With rev-vdW-DF2, we obtain for the band of the O-H stretch of OH bonded to Si (one mode per cell) at the reacting site after the step O-H* + RuCpEt(CO)2 → O-Ru(C5H5)(CO)2* + C2H6 on α-cristobalite SiO$_{2}$(101) surface with 4.9 single silanol groups per nm² (supercell cross-section 1.6 nm²) (remark: not checked against measurements; the product may have lower forms) an IR intensity per cell from the dynamic dipole normal to the surface of 5.1 km/mol.

With PBEsol, we obtain for the band of the antisymmetric C-H stretch of CH3 bonded to Si (18 modes per cell) on Si(111), with one CH3 on each top Si atom (1.2 nm² cell) (remark: not checked against measurements) an IR intensity per cell from the dynamic dipole normal to the surface of 0.0 km/mol.

Calculations on the band of the Mo-N stretch of N bonded to Mo and Si (mixed with the Si-N stretch of N bonded to Mo and Si; twist of NH2 bonded to two Si; one mode per cell) at the reacting site before the step N-MoF5* + NH3 → N-MoF4(NH2)* + HF (earlier: MoF6 binds at N-H and loses F as HF; one surface proton had also moved) on β-Si$_{3}$N$_{4}$(0001) with 6.0 NH$_{2}$/nm² and 6.0 NH/nm² (supercell cross-section 1.5 nm²) with PBEsol (remark: not checked against measurements; rough, from few k-points) yield an integrated IR absorption intensity per cell, summed over both in-plane polarisations of 44 km/mol.